Simulation summary

NbCr3Ag2S8 (P222_1) by r²SCAN shifted to the HSE06 gap → real part of the refractive index for E ∥ a at 589 nm 3.12, index of refraction for b-polarized light (589 nm) 3.18, index of refraction for c-polarized light (589 nm) 3.06